Calculated properties

Q: What does HSE06 give for AuSm3O6 [P-1] (remark: 4f levels left out)?
A: The calculated least direct gap is 3.47 eV.

Q: What does HSE06 give for Ag2SiTe2Se [Cmc21]?
A: The calculated band gap is 1.07 eV.

Q: What does HSEsol give for CuPt-ordered GaAlAs2 [R3m]?
A: The energy of formation is -0.53 eV per atom.

Q: What does AMSET without the carriers' screening of phonons (r2SCAN's bands fitted to HSE06's, with spin-orbit coupling) give for In2Cu2SiS6 [Cc]?
A: The share of polar phonons in the pure crystal's scattering of holes at 600 K is 97 %, the ratio of the best axis's peak power factor with holes at 600 K by AMSET to the worst axis's at that doping is 2.8, the peak power factor with holes at 600 K by AMSET along the best axis is 8.4 μW/(cm K²), the conductivity with 10¹⁹ holes per cm³ at 600 K by AMSET is 3 S/cm and the mobility with 10¹⁹ holes per cm³ at 600 K by AMSET is 2 cm²/(V s).

Q: What does r²SCAN give for Mo7Nb9 [Pm-3m]?
A: The volume is 16.8 Å³ per atom.

Task: estimate the r2SCAN with independent particles and r2SCANh's gap, at 2000 nm result for HgAg2GeTeS3 [P1] (gap: own, wavelength: 2000, thickness: 500).
Answer: refractive index at 2000 nm, if that lies below the direct gap 2.83 and birefringence at 2000 nm, if that lies below the direct gap 0.185

Q: What does G0W0 from r2SCAN give for PbCo2Zr2 [P4/mbm] (start: r²SCAN)?
A: The lifetime of electrons at 2 eV by G0W0 is 7.3 fs, the inelastic mean free path of electrons at 2 eV by G0W0 is 1.46 nm, the lifetime of holes at 2 eV by G0W0 is 6.9 fs, the inelastic mean free path of holes at 2 eV by G0W0 is 0.8 nm and the inelastic mean free path of electrons at 5 eV by G0W0 is 0.7 nm.

Q: What does r²SCAN give for PdLi2O2 [Immm]?
A: The lattice thermal conductivity along a at 300 K by the Boltzmann equation in r2SCAN is 37.38 W/(m K), the lattice thermal conductivity along b at 300 K by the Boltzmann equation in r2SCAN is 13.34 W/(m K), the lattice thermal conductivity along c at 300 K by the Boltzmann equation in r2SCAN is 16.69 W/(m K), the free path beyond which half of the heat is carried at 300 K by the Boltzmann equation in r2SCAN is 43.5 nm, the mean lattice thermal conductivity with one isotope of each element at 300 K by the Boltzmann equation in r2SCAN is 23.37 W/(m K) and the share of the heat-carrying phonons' scattering that is by four-phonon collisions at 300 K by the Boltzmann equation in r2SCAN is 8.2 %.